We ran r2SCAN+rVV10 on Ag5CuBr8 [I-4, tetragonal] and found that its net magnetic moment μ is 0.12 μB/atom. We ran r²SCAN on FrRh5S8 [C2/m, monoclinic] and found that its distance to the convex hull is 0.0 meV per atom, its ρ_calc is 6.12 g cm⁻³ and its formation energy per atom including spin-orbit coupling is -0.693 eV per atom. We ran r2SCAN+rVV10 shifted to the HSE06 gap on C11H12ClN3S2 [P-1, triclinic] and found that its static index of refraction (electronic only) is 1.91, its ε_inf is 3.64, its RI at 589 nm is 2.00, its optical birefringence (λ → ∞) is 0.566, its birefringence at 589 nm is 0.716 and its Vd is 11. When 12L-perovskite Ba4CeIr3O12 is calculated with r²SCAN, the cell volume per atom is 14.8 Å³ per atom. When Bi3VO7 [P-1, triclinic] is calculated with r2SCAN shifted to the HSE06 gap, the static index of refraction (electronic only) is 2.24, the ε_inf is 5.00, the RI at 589 nm is 2.32, the optical birefringence (λ → ∞) is 0.058, the birefringence at 589 nm is 0.067 and the Vd is 21. We ran r²SCAN on Na2Pt3Ga [R-3m, rhombohedral] and found that its ħω_p is 4.96 eV, its root-mean-square Fermi velocity is 6.95 ×10⁵ m/s, its product of resistivity and mean free path is 14.5 ×10⁻¹⁶ Ω m², its lowest plasma frequency ωp is 4.52 eV, its plasma frequency along the direction where it is highest is 5.74 eV and its figure of merit ρλ along the optimal transport axis is 10.9 ×10⁻¹⁶ Ω m². When Cs3TaTe4 [I-43m, cubic] is calculated with r2SCAN+rVV10, the energy separation ΔE to the next valence band is 0.00 eV. When OsOBr2 [Immm, orthorhombic] is calculated with r2SCAN+rVV10, the conduction-band mass along the layers is 0.17 m_e, the electron DOS effective mass is 4.2 m_e, the effective density of states at the conduction band edge at 300 K is 2.1e+20 per cm³, the separation between the lowest conduction band and the next one of the same spin is 0.00 eV, the hole effective mass is 0.40 m_e and the mh* (∥ layers) is 0.27 m_e. When C26H28N4O10 [P-1, triclinic] is calculated with r2SCAN+rVV10, the shortest H–O distance is 1.02 angstrom, the shortest C–H distance is 1.08 angstrom, the shortest C–O distance is 1.22 angstrom, the shortest C–N distance is 1.33 angstrom and the first-neighbor distance r(C–C) is 1.38 angstrom. When Fe3Rh4Sn [P4/mmm] is calculated with r²SCAN, the net magnetic moment μ is 0.49 μB/atom. We ran r²SCAN on Mg4AuSn3 [P4/mmm, tetragonal] and found that its ħω_p is 8.29 eV, its root-mean-square Fermi velocity is 12.9 ×10⁵ m/s, its product of resistivity and mean free path is 9.74 ×10⁻¹⁶ Ω m², its lowest plasma frequency ωp is 5.97 eV, its plasma frequency along the direction where it is highest is 9.23 eV and its figure of merit ρλ along the optimal transport axis is 8.18 ×10⁻¹⁶ Ω m². When SrPt5Al2 [Immm, orthorhombic] is calculated with r²SCAN (remark: metallic, and in good metals electrons carry most of the heat), the ratio of bulk modulus to shear modulus is 2.43, the longitudinal wave velocity is 4.15 km s⁻¹, the S-wave velocity VS is 2.14 km s⁻¹, the average acoustic velocity is 2.40 km s⁻¹, the θD is 274 K and the κ_min is 0.69 W/mK. When MnPt5Ga [P4/mmm, tetragonal] is calculated with r²SCAN, the site-projected magnetic moment of Mn is 4.04 μ_B and the site-projected magnetic moment of Ga is -0.04 μ_B. When Zr2Mn [P-3m1, trigonal] is calculated with r²SCAN, the mean atoms-in-molecules (AIM) basin volume for Zr is 19.6 Å3 and the mean atoms-in-molecules (AIM) basin volume for Mn is 21.7 Å3. When Mg14NbSb [P-6m2, hexagonal] is calculated with r²SCAN, the magnitude of ms(Nb) with SOC is 1.18 μ_B. We ran r2SCAN+rVV10 on La6As5Te [C2/m] and found that its DOS at the Fermi level is 0.21 per eV per atom. We ran r2SCAN+rVV10 on C9H12N2O3S [P-1, triclinic] and found that its distance to the convex hull is 201 meV per atom, its E_coh is 4.67 eV per atom and its ρ_calc is 1.49 g cm⁻³. When La3AgAl3Sn2 [P-62m, hexagonal] is calculated with r²SCAN, the imaginary dielectric function ε2 (interband only) at 3 eV is 16 and the imaginary dielectric function ε2 (interband only) at 5 eV is 6.5. When orthorhombic LaMnO3 is calculated with r2SCAN+U, the O 2p electron count per atom (filled states) is 4.9 and the oxygen 2p band centre (filled states only, Fermi level at zero) is -4.24 eV. When K2PtSe2 [Immm, orthorhombic] is calculated with r2SCAN+rVV10, the bulk modulus K is 36 GPa. When 237Np Mössbauer spectroscopy of Rb2AlNp3O12 [C2/m, monoclinic] is calculated with r²SCAN, the average Mössbauer isomer shift (IS) referenced to NpAl2 is -68 mm/s. When K3PaSn2S6 [C2/m, monoclinic] is calculated with r2SCAN+rVV10 shifted to the HSE06 gap, the calculated energy difference ΔE (absorption onset minus band gap) is 0.53 eV, the direct optical absorption onset E_onset at 10 μm⁻¹ is 3.02 eV, the direct absorption coefficient at 589 nm is 0.00 per μm and the ideal solar cell efficiency for a 0.5 μm thick absorber with direct absorption only is 9.3 %. We ran r²SCAN on ordered V3Ga0.5Al0.5 [Pm-3, cubic] and found that its largest sphere-integrated spin magnetic moment is 1.17 μ_B. We ran r²SCAN on K2ScSi4O10F [I4/m, tetragonal] and found that its dE_g/dP is 45.2 meV/GPa, its calculated slope of Eg versus the natural logarithm of volume is -3.38 eV, its calculated volume deformation potential of the minimum direct band gap is -3.44 eV and its bulk modulus (K) is 74.8 GPa.